crystal	symmetry	system	theory	remark	result
ZrTl$_2$S$_3$	P2$_1$/m	neutral V$_\text{Zr}$, 24-atom simulation cell, with respect to the elemental phases	GGA-PBEsol	doubtful: it includes the strain energy of another functional's geometry	defect formation energy 7.24 eV
celestine (SrSO$_4$)	Pnma	(001) face, d$_{slab}$ = 6.9 Å	r²SCAN	-	computed band gap 6.08 eV